Calculated properties

r2SCAN+rVV10 run on non-crystalline LaAlO3, reaction Al-O + H2 → Al-H + H-O of one molecule with one Al-O bond, before adsorption, representative 1.76 Å Al–O bond, attacked Al with 4 O neighbours, leaving O with 2 Al + 1 La neighbours at 113°, 125° to the bond (remark: a learned potential made the glass) finished: Bader charge of the attacked Al = 2.46 e, Bader charge of the leaving O = -1.62 e